Simulation summary

trigonal NbV3W2 (No. 156) / LDA (remark: doubtful: it includes the strain energy of another functional's geometry) / mixing energy relative to V2W and Nb2W in the P-3m1 structure: 30.64 meV per atom